Computed values

crystal	space group	theory	density of states effective mass for electrons [mₑ]	Nc at 300 K [cm^-3]	CB1–CB2 separation [eV]	valence band DOS mass [mₑ]	effective density of states in the valence band at 300 K [cm^-3]	splitting of the top two valence bands [eV]
monoclinic LiNiO8Rb5Si2	C2/c, monoclinic	r2SCAN+U	32	4.5e+21	0.00	21	2.4e+21	0.00